First-principles data

formula; case; functional; remark; reaction enthalpy at 298 K [kJ/mol]
gas-phase ligand exchange Rh(acac)(cod) + SiH2Cl2 → Rh(cod)Cl + SiH2ClOC(CH3)(CHC(CH3)(O)); acac: acetylacetonate, cod: 1,5-cyclooctadiene; PBE0-D3(BJ)//ωB97X-D3(BJ); not checked against measurements; 60.8